Calculations on the (0001) surface of Ti₆Bi₂N (space group P3̄m1) (14.4 Å slab) with PET-OMAD-S (machine-learned potential) yield a specific surface energy of 1.49 J/m^2.